First-principles data

formula, symmetry, system, functional, z − z_bulk (z along the outward normal of the vicinal surface) [Å], average bond length change relative to bulk [%], centre of the occupied d band (ε_d − E_F) [eV], atomic moment μ_at [μB]
cobalt, "Fm-3m, #225", "kink in the close-packed type-B ledge, whose riser is a triangular microfacet, on the (111) surface, unreconstructed, from the vicinal (13 15 7) surface with kinks 8.6 Å apart and terraces 7.1 Å wide, for the Co atom with 6 neighbours within 2.94 Å", DFT (PBEsol), -0.15, -2.9, -2.04, 1.88